DFT results

Compound & System & Functional & Remark & Result \\
\hline
wurtzite GaN with Lu on 8.33% of the cation sites & (0001) film at +3% biaxial strain, one quasi-random Ga44Lu4N48 cell, lowest unconstrained path found for polarization reversal in 48 formula units & HSE06 on r2SCAN+rVV10 geometries & not checked against measurements & switching barrier 85.9 meV per formula unit \\
V_O defect in amorphous InGaZnO4 with a low density of 5.53 g/cm³ & - & DD-PBE0 & a learned potential made the glass; not checked against measurements & standard deviation over samples of the transition level (+2/0, between each charge's most stable site) 0.12 eV \\